Simulation summary

## Cu(111) with one top-layer Cu atom replaced by Ru
r2SCAN+rVV10 on rescaled rev-vdW-DF2 geometries results
remark: the same calculation in rev-vdW-DF2 missed its lab check on pure metals
substitution energy (Ru taken from solid Ru, Cu returned to solid Cu): 1.38 eV
segregation energy (from the like site 4.1 Å deep, negative if this site is favored): 0.38 eV

## aqueous cleavage of the Si-O bond of Si(OSiH3)F2-OSiH3 (a cluster model of SiO2) by water (helped by NH4⁺), with 3 extra explicit water molecules and 1 M etchant, via an associative route
ωB97M-V/SMD//B3LYP-D4 results
remark: this method missed its lab check
Gibbs energy of the reactant complex relative to the separated reactants (25 °C): 35.4 kJ/mol
Gibbs energy of the first transition state relative to the separated reactants (Si-O forms, 25 °C): 45.4 kJ/mol
Gibbs energy of the first intermediate relative to the separated reactants (adduct, 25 °C): 41.5 kJ/mol
Gibbs energy of the second transition state relative to the separated reactants (H transfer, 25 °C): 45.1 kJ/mol
Gibbs energy of the second intermediate relative to the separated reactants (adduct, 25 °C): 39.9 kJ/mol
Gibbs energy of the third intermediate relative to the separated reactants (adduct, 25 °C): 50.4 kJ/mol

## gaseous SbH2(NCO), name: dihydrido(isocyanato)antimony
ωB97M-V//ωB97X-D3(BJ) results
Sb 5p share of the extra electron's orbital in the relaxed anion: 77 %
N 2p share of the extra electron's orbital in the relaxed anion: 9 %
share of the extra electron's orbital in the relaxed anion that lies outside the free atoms' occupied shells: 4 %
root-mean-square radius of the extra electron's orbital in the relaxed anion: 2.2 Å

## TiN(001)/a-HfO₂/TiN(001) stack, N atom (bonded to 5 Ti at 2.12 to 2.23 Å and 1 Hf at 2.16 Å; 2.9 Å from the defect's centre; in the electrode's outer plane) at an N vacancy (in the electrode's outer plane) in a stack
r2SCAN ΔSCF results
remark: atoms' shifts narrowly missed their lab check; one small model of the interface; the stack has a lower, rebuilt form
core-level N 1s binding energy (from the Fermi level, calibrated to one measured line): 397.45 eV
core-level N 1s binding-energy shift (relative to the mean line inside the electrode without the defect): 0.32 eV

## single osmium atom adsorbed on the aluminum-terminated (111) face of OsAl in the CsCl structure, unreconstructed, termination with the lowest surface energy
GGA-PBEsol results
remark: the same calculation in r2SCAN missed its lab check on pure metals' adatoms; this ideal face wouldn't be stable in equilibrium
migration barrier: 1.69 eV

## Ge atom inserted into amorphous Ta₃₆Si₁₄N₅₀, relaxed from the largest voids, site-averaged
PBEsol on r2SCAN geometries results
remark: the same calculation in r2SCAN missed its lab check; a learned potential made the glass; the glass settled further at some sites; other atoms move most in some hops; single hops understate the barrier to diffusion
barrier of the easiest single hop: 1.33 eV
solution energy at the easiest hop's saddle (against bulk Ge): 2.03 eV

## gaseous TaCl4(OMe), name: tetrachloro(methoxo)tantalum
r2SCAN-D4//ωB97X-D3(BJ) results
remark: not checked against measurements
vertical ionization energy: 10.18 eV
adiabatic ionization energy: 9.60 eV
vertical electron affinity: 1.11 eV
adiabatic electron affinity: 1.88 eV
anion vertical detachment energy: 2.16 eV

## gas-phase dissociative ionization e⁻ + GaMe2Et → GaMe2 + C2H5⁺ + 2 e⁻
r2SCAN-D4//ωB97X-D3(BJ) results
remark: not checked against measurements
thermochemical threshold energy at 0 K: 11.03 eV

## alpha-aluminum(III) oxide, vacancy–F defect pair (VAl–FO), charge -1, spin 1/2, about C1 symmetry, nucleus: O with 4 Al at 1.86 to 2.08 Å, 2.3 Å from the atom with the most spin
HSE06 hybrid DFT results
isotropic ¹⁷O hyperfine coupling a: -31.8 MHz
axial ¹⁷O hyperfine coupling b (A∥ = a + 2b): -21.8 MHz
quadrupole coupling eQVzz/h of ¹⁷O: 3.29 MHz
field-gradient asymmetry η: 0.64
net spin on the atom (in its Voronoi cell): 0.124 electrons
net s spin on the atom (in its PAW sphere): 0.005 electrons

## an isolated pair of neutral H and In atoms, lowest electronic state found, relative to the separate atoms
scalar-relativistic PBE0 results
remark: not checked against measurements
interaction energy (1.2 Å apart): 1.829 eV
interaction energy (1.3 Å apart): 0.044 eV
interaction energy (1.4 Å apart): -1.116 eV

## amorphous In-Ga-Zn-O (In:Ga:Zn = 4:1:1), In atom (with a share of the trapped electrons; neighbours O at 2.10, 2.17, 2.24 and 2.29 Å; nearest metal In at 2.92 Å; 1.67 Å from the defect) at an O vacancy holding one H (charge -1; as H on metal; the missing O was bonded to 3 In and 1 Ga; nearest metals In at 1.6 Å, In at 1.7 Å, In at 2.5 Å, In at 3.3 Å and In at 3.4 Å)
r2SCAN meta-GGA results
remark: not checked against measurements; a learned potential made the glass; it may ionize in a larger cell; metals trap two of the electrons, and in HSE06 such forms are almost never as stable as charge +1; without the cell's charged background, about 0.2 eV higher per unit of positive charge; with the core hole its sign may differ
initial-state In 1s binding-energy shift (relative to its element's mean in the defect-free film): 0.08 eV
initial-state In 1s binding-energy shift (relative to the same atom without the defect): 0.31 eV

## the first transition state in the aqueous oxidation of the Si-Si bond of SiH(OH)-SiH2 in the ring SiH(OH)(SiH2)4 (a cluster model of amorphous silicon) by HO2⁻, 3 further explicit waters, etchant at 1 mol/L, multistep oxidation; at this point: Si-O forms
B3LYP-D4/C-PCM results
Si-Si distance (bond to the leaving group): 2.359 Å
magnitude of the imaginary frequency: 93 cm-1
Si-O distance (forming bond): 2.263 Å
angle between the forming bond and the bond to the leaving group: 78 degrees

## polar orthorhombic (Pca21) Hf0.5Zr0.5O2 with Co on 6.25% of the cation sites and compensating vacancies on 3.12% of the O sites, stress-free, one quasi-random Hf15Zr15Co2O62 cell, uniform polarization reversal with oxygen crossing the cation planes, through Pbcm
HSE06 on r2SCAN+rVV10 geometries results
remark: not checked against measurements
switching barrier: 184.4 meV per formula unit

## two-Hf-backed O dangling-bond trap near the amorphous HfO₂/single-layer WS₂ interface, d_int = 1.2 Å (in a-HfO₂, from interface #1)
TASK results
remark: one site in one model; the same calculation in HSE06 missed its lab check
effective correlation energy U (charge 0): -0.21 eV

## amorphous gallium-zinc oxide (5:1 Ga:Zn), Zn atom (bonded to 4 O; 2.84 Å from the defect) at interstitial H (charge +1; as a hydroxyl; nearest metals Zn at 2.4 Å, Ga at 2.6 Å, Ga at 2.6 Å, Zn at 2.8 Å and Zn at 2.8 Å)
HSE06 on r2SCAN geometries results
remark: such values missed their lab check; a learned potential made the glass
quadrupole coupling C_Q of ⁶⁷Zn: 18.1 MHz

## gaseous MnCpF, name: (cyclopentadienyl)fluoromanganese
ωB97M-V//ωB97X-D3(BJ) results
remark: a ground state's spin is unsure; the ion may have a lower form
Mn 4s share of the extra electron's orbital in the relaxed anion: 65 %
F 2p share of the extra electron's orbital in the relaxed anion: 5 %
share of the extra electron's orbital in the relaxed anion that lies outside the free atoms' occupied shells: 22 %
root-mean-square radius of the extra electron's orbital in the relaxed anion: 2.2 Å